Simulation summary

| Crystal | Case | Method | Remark | 17O isotropic hyperfine interaction at the main spin-bearing atom, charge state +1 [MHz] |
|---|---|---|---|---|
| an O vacancy with added NH near the interface of monoclinic HfO2(001) on amorphous SiO2 | 0.2 Å into the monoclinic HfO2 from interface 1 | DFT-HSE06 | one site in one model; this method missed its lab check | -43.9 |